{"formula": "amorphous InGaZnO_x (In/Ga/Zn molar ratio 1/3/6)", "case": "Zn atom (bonded to 4 O at 1.92 to 2.00 Å), quenched structure 1, no defects", "xc": "LAK on r2SCAN geometries", "remark": "such values missed their lab check; a learned potential made the glass; the sign means little, as η is near 1", "⁶⁷Zn NQCC (C_Q) [MHz]": -10.9}
{"formula": "low-density non-crystalline InGaZnO4 (mass density 5.24 g/cm³)", "case": "Zn atom (neighbours O at 1.93, 1.96 and 2.00 Å; H at 1.62 Å; nearest metal Ga at 2.95 Å; 1.62 Å from the defect) at an O vacancy holding one H (charge +1; as H on metal; the missing O was bonded to 1 Ga and 2 Zn; nearest metals Ga at 1.6 Å, Zn at 2.0 Å, Zn at 2.1 Å, Zn at 3.4 Å and Ga at 3.6 Å)", "xc": "LAK on r2SCAN geometries", "remark": "such values missed their lab check; a learned potential made the glass", "⁶⁷Zn NQCC (C_Q) [MHz]": -12.9, "ηQ": 0.61}